DFT results

When α-quartz GeO₂(0001) surface in P3₂21 (5.7 Å film) is calculated with r2SCAN, the computed Eg is 2.65 eV. As measured, bulk GeO2 (hexagonal, quartz type, P3121) has a band gap of 6.6 eV.
We ran SevenNet-l3i5 (machine-learned potential) on the (11-20) surface of CaGaGeH in P3m1 (6.2 Å film) and found that its surface energy per unit area is 0.67 J m⁻².